A two-dimensional crystal of InSbTe3 (P2/m, no. 10) (1 layer) was studied in rev-vdW-DF2 (remark: doubtful: the k-mesh, or the interpolation on it, may be too coarse), where its density of states N(E) averaged over approximately E_F ± 0.2 eV equals 0.489 states/eV per atom.
Within DFT-PBEsol, the (11-20) HfZrAsP surface (P-6m2, no. 187) (5.5 Å film) is found to have a density of states N(E) averaged over approximately E_F ± 0.2 eV of 0.422 states/eV per atom.
the (101) ZrTi4Co surface (P4/mmm, no. 123) (11.4 Å film) was studied in DFT-PBEsol, where its density of states N(E) averaged over approximately E_F ± 0.2 eV equals 1.128 states/eV per atom and its largest atomic spin magnetic moment equals 0.029 μ_B.
YCoSi (P4/nmm, no. 129) was studied in DFT-HSE06, where its density of states N(E) averaged over approximately E_F ± 0.2 eV equals 0.205 states/eV per atom.
Within DFT-PBEsol, In2AlPAs2 (P-3m1, no. 164) is found to have a density of states N(E) averaged over approximately E_F ± 0.2 eV of 0.493 states/eV per atom.
Within DFT (LDA), a two-dimensional crystal of TaS5 (P21/m, no. 11) (2 layers) is found to have a density of states N(E) averaged over approximately E_F ± 0.2 eV of 0.268 states/eV per atom.
The (110) surface of Ba2LaRhO6 (Fm-3m) (9.0 Å film) was studied in r2SCAN+D3(BJ), where its density of states N(E) averaged over approximately E_F ± 0.2 eV equals 0.237 states/eV per atom, its spin polarisation of the electronic states near the Fermi level equals -99.94 % and its largest atomic spin magnetic moment equals 1.062 μ_B.
the (110) CoNiCuAl3 surface (P4mm, no. 99) (4.1 Å film) was studied in SOGGA, where its density of states N(E) averaged over approximately E_F ± 0.2 eV equals 0.760 states/eV per atom, its spin polarisation of the electronic states near the Fermi level equals -26.56 % and its largest atomic spin magnetic moment equals 0.495 μ_B.
the (10-10) YNiIn surface (P-62m, no. 189) (6.4 Å film) was studied in r2SCAN+rVV10 (remark: doubtful), where its density of states N(E) averaged over approximately E_F ± 0.2 eV equals 1.026 states/eV per atom.
Within DFT-PBEsol, a film with its surfaces parallel to the (100) planes of BaFeSi3 (about 8 Å thick (on the ordered crystal's own axes)) is found to have a density of states N(E) averaged over approximately E_F ± 0.2 eV of 0.820 states/eV per atom, a spin polarisation of the electronic states near the Fermi level of -28.33 % and a largest atomic spin magnetic moment of 2.093 μ_B.
the (11-20) YNi4Ga2Al surface (R-3m, no. 166) (6.0 Å film) was studied in DFT-HSE06, where its density of states N(E) averaged over approximately E_F ± 0.2 eV equals 0.433 states/eV per atom.
Within DFT-r2SCAN, a film with its surfaces parallel to the (100) planes of Pd2Au6Al (about 14 Å thick (on the ordered crystal's own axes), with Cu for the outermost Au) is found to have a density of states N(E) averaged over approximately E_F ± 0.2 eV of 0.319 states/eV per atom.
A film with its surfaces parallel to the (110) planes of Zr4NbPd3 (about 7 Å thick, with Ag for the outermost Pd) was studied in DFT-HSE06, where its density of states N(E) averaged over approximately E_F ± 0.2 eV equals 0.926 states/eV per atom.
Within BEEF-vdW, ScTiNi2 (P4/mmm, no. 123) is found to have a density of states N(E) averaged over approximately E_F ± 0.2 eV of 1.017 states/eV per atom and an average electron speed at the Fermi level of 3.141 10⁵ m/s.
Within r2SCAN+rVV10, YScRuAg (P4mm) is found to have a density of states N(E) averaged over approximately E_F ± 0.2 eV of 0.558 states/eV per atom.
The (010) surface of Mg3In2Ga (Cmmm) (13.6 Å film) was studied in DFT-r2SCAN (remark: doubtful), where its density of states N(E) averaged over approximately E_F ± 0.2 eV equals 0.358 states/eV per atom.
A (001) film of BaIrAs2 (about 11 Å thick (on the ordered crystal's own axes), with Ni for the outermost Ir) was studied in DFT-HSE06, where its density of states N(E) averaged over approximately E_F ± 0.2 eV equals 0.443 states/eV per atom.
Cu2NiAsS4 (I-42m, no. 121) was studied in DFT-r2SCAN, where its density of states N(E) averaged over approximately E_F ± 0.2 eV equals 0.546 states/eV per atom.
the (001) TaPd2 surface (I4/mmm, no. 139) (8.4 Å film) was studied in optB88-vdW, where its density of states N(E) averaged over approximately E_F ± 0.2 eV equals 0.961 states/eV per atom.
Within r2SCAN+SOC, the (11-20) Ta6Nb surface (R-3, no. 148) (12.3 Å film) is found to have a density of states N(E) averaged over approximately E_F ± 0.2 eV of 1.352 states/eV per atom.
the (110) Heusler Co2MnGa surface (Fm-3m, no. 225) (4.0 Å film) was studied in DFT-PBEsol, where its density of states N(E) averaged over approximately E_F ± 0.2 eV equals 1.268 states/eV per atom, its spin polarisation of the electronic states near the Fermi level equals -26.28 % and its largest atomic spin magnetic moment equals 3.063 μ_B.
the (101) CaNi2Cu4 surface (I4/mmm, no. 139) (7.6 Å film) was studied in vdW-DF-cx, where its density of states N(E) averaged over approximately E_F ± 0.2 eV equals 0.612 states/eV per atom.
Within DFT-r2SCAN, TiAuZn2 (F-43m, no. 216) is found to have a density of states N(E) averaged over approximately E_F ± 0.2 eV of 0.460 states/eV per atom and an average electron speed at the Fermi level of 4.313 10⁵ m/s.
A film with its surfaces parallel to the (110) planes of TaPt5 (about 14 Å thick ({311} on the underlying cubic axes), with Ni for the outermost Pt) was studied in HISS, where its density of states N(E) averaged over approximately E_F ± 0.2 eV equals 0.419 states/eV per atom.
The (110) surface of MnFe3CoNi (P4mm) (3.5 Å film) was studied in DFT-r2SCAN, where its density of states N(E) averaged over approximately E_F ± 0.2 eV equals 0.717 states/eV per atom and its largest atomic spin magnetic moment equals 3.901 μ_B.
A film with its surfaces parallel to the (10-10) planes of Hf6CuTe2 (about 13 Å thick (on the ordered crystal's own axes), with Sn for the outermost Hf) was studied in DFT-PBEsol, where its density of states N(E) averaged over approximately E_F ± 0.2 eV equals 0.605 states/eV per atom.
Fe2NiGa (I4/mmm) was studied in DFT-HSE06, where its density of states N(E) averaged over approximately E_F ± 0.2 eV equals 0.301 states/eV per atom, its spin polarisation of the electronic states near the Fermi level equals -25.72 % and its largest atomic spin magnetic moment equals 3.056 μ_B.
the (10-10) VRu3 surface (P63/mmc, no. 194) (9.3 Å film) was studied in r2SCAN+SOC, where its density of states N(E) averaged over approximately E_F ± 0.2 eV equals 1.108 states/eV per atom.
the (110) Hf4Ru5Sn surface (P4/mmm, no. 123) (9.1 Å film) was studied in DFT-PBEsol (remark: doubtful), where its density of states N(E) averaged over approximately E_F ± 0.2 eV equals 0.618 states/eV per atom.
the (110) Sc4HfNi5 surface (P4/mmm, no. 123) (8.8 Å film) was studied in DFT-r2SCAN, where its density of states N(E) averaged over approximately E_F ± 0.2 eV equals 0.672 states/eV per atom.
Within DFT-PBEsol, the (100) surface of Nb2Al3 (C2/m) (3.5 Å film) is found to have a density of states N(E) averaged over approximately E_F ± 0.2 eV of 0.674 states/eV per atom.
LaZnRhGe2 (I-4m2, no. 119) was studied in DFT-r2SCAN, where its density of states N(E) averaged over approximately E_F ± 0.2 eV equals 0.494 states/eV per atom.